1. Pm-3m SrMg(110) on P2/c ZnWO4(110): r2SCAN+rVV10 (remark: this method failed a lab check: work of separation) interfacial work of separation 2.11 J m-2
2. P-4m2 AlInP2(112) [zincblende (110)] on P63mc ZnO(11-20): r2SCAN+rVV10 interfacial work of separation 1.29 J m-2, shortest nearest-neighbor distance across the interface 1.67 Å, potential step due to the interface dipole 0.146 eV
3. AlP (110) [F4̄3m] on BaTiO₃ (110) [P4mm], lattice match 4: r2SCAN+rVV10 interfacial work of separation 1.20 J m-2, shortest nearest-neighbor distance across the interface 1.63 Å, potential step due to the interface dipole 0.603 eV
4. Na (100) [Im3̄m] on Sc₂C (0001) [P3̄m1], lattice match 2: r2SCAN+rVV10 shortest nearest-neighbor distance across the interface 3.36 Å, work function difference (film minus the substrate) -1.58 eV
5. NiGeTeO₆ (space group P3̄1c, trigonal): r2SCAN+U net magnetization 0.00 μB per atom
6. Li (110) on TaN-terminated ε-Fe2N-structured Ta₂N (1̄21̄1): r2SCAN+rVV10 interfacial work of separation 2.23 J m-2, work of adhesion (capped at twice the metal surface energy) 1.10 J m-2, Young contact angle θ_Y 0 °, interfacial distance 2.13 Å
7. Pd₃Sn (100) [Pm3̄m]/BaB₂O₄ (112̄0) [R3c] interface: r2SCAN+rVV10 with HSE06 band edges (remark: this method failed a lab check: a barrier's change between two metals on one substrate) φ_Bn 3.05 eV, φ_Bp 3.68 eV
8. Ta₂GaC (0001) [P6₃/mmc] on WO₃ (001) [P4/nmm]: r2SCAN+rVV10 shortest nearest-neighbor distance across the interface 1.98 Å, potential step due to the interface dipole -0.829 eV